Within HSE06, As on the Si site in Ge$_{5}$Si (space group P31m, #157) (dopant: As, 8.33%) is found to have a calculated maximum bandgap in the neighbourhood of the Fermi energy of 0.364 eV and a calculated E$_{LUMO}$ − E$_{HOMO}$ of 0.000 eV.
A neutral N monovacancy (site 3 of 5) in CsN$_{9}$Sr (space group C2/c, #15) (cell size N$_{atoms}$ = 44) was studied in r2SCAN, where its average outward breathing displacement of the defect's nearest neighbours equals -0.730 Å and its largest displacement of a host atom equals 0.933 Å.
CoFeSb$_{2}$Ti$_{2}$ (space group R3m, #160) was studied in PBEsol, where its incompressibility equals 149 GPa.
Within r2SCAN+rVV10+SOC, the CuRh$_{5}$(110) surface (space group P4/mmm, #123) (3.8 Å thick) is found to have a calculated VBM–CBM gap of 0.00 eV.
Within HSE06, B on the N site (site 6 of 7) in HfN$_{7}$TiZr$_{5}$ (space group Cm, #8) (on 1 of 21 sublattice sites) is found to have a substitution energy of 2.03 eV.
Within PBEsol, the Al$_{3}$InSb$_{4}$(11-20) surface (space group R3m, #160) (8.8 Å thick) is found to have an electron affinity of 4.14 eV.
A neutral In vacancy (4-fold site) in BaAuIn3 (space group I4mm) (25-atom cell) was studied in r2SCAN+SOC, where its electronic DOS in a window of about ±0.4 eV centered on the Fermi energy equals 0.426 states/eV per atom.
A free-standing 2D crystal of Bi$_{2}$F$_{12}$Zn was studied in HISS, where its ionization potential equals 13.01 eV.